Compound  Symmetry  Case  Method  Result
LaIr2B2C  I4/mmm  -  GGA-PBEsol  net spin moment 0.00 μB per atom
Mg56SnSi7N48  F222  -  HSE06 hybrid DFT  computed electronic band gap Eg with SOC included 2.72 eV
hexagonal Bi2Ge2Te5  P-3m1  -  r2SCAN+D4  bulk modulus B 31 GPa
Cs12Hg12GaSb11Se36  Cm  (11-1) facet  r2SCAN meta-GGA  surface energy 0.12 J/m^2
TbDy2Pd  Pnma  -  GGA-PBEsol  atomic volume 26.1 Å³ per atom
Y3Ge5  Fdd2  -  r2SCAN meta-GGA  intrinsic resistivity at 300 K 123.1 μΩ cm
Ti2ZnAl  P4/mmm  -  r2SCAN meta-GGA  bulk modulus B 116 GPa
Ba2ZrSnO6  Fm-3m  (210) surface  r2SCAN meta-GGA  surface energy 1.46 J/m^2
Ag16Zn8SnSi7O32  P1  -  r2SCAN meta-GGA  bulk modulus B 110 GPa
MgAs2  I4122  -  HSE06 hybrid DFT  computed band gap 1.50 eV
PbGa2O5  Cmcm  -  r2SCAN meta-GGA  computed band gap 1.34 eV
Ti2Si  I4/mcm  -  DFT-LDA  crystal density 4.66 g/cc; E_compound − E_competing phases 13 meV/atom; density of states at the Fermi energy 0.46 per eV per atom